Computed values

Compound & Space group & System & Theory & Net magnetic moment [μB/atom] & experiment \\
\hline
EuIn2Bi2 & P-3m1 & - & PBEsol & 1.41 & - \\
CrBr3 & R-3 & - & r2SCAN & 0.75 & saturation moment per atom 0.75 μB (BiI3 type, saturation magnetization, easy axis c) \\
CsCrS2 & R-3m & (11-20) surface plane, 7.3 Å film & PBE & 0.75 & - \\
L12 Fe3Pt & Pm-3m & (111) surface plane, 8.5 Å film & WC & 2.12 & - \\